{"formula": "Si dangling bond (two Si and one O back bonds) near the interface of HfO2 on Si(001) with a SiO2 interlayer", "case": "0.6 Å into the Si from interface 1, the upper (001) face of Si against SiO2, total charge 0, reaction: Si-H + NH3 → Si-NH2 + H2", "xc": "RPBE", "remark": "one path at one site in one model; an end point may not be fully relaxed; not checked against measurements", "initial state (IS) energy with the noninteracting neutral passivated defect and NH3 gas molecule as the reference [eV]": 1.25, "transition-state energy ETS referenced to the isolated neutral passivated dangling bond and NH3(g) [eV]": 2.37, "FS energy vs. lone neutral passivated center and NH3(g) [eV]": 1.17}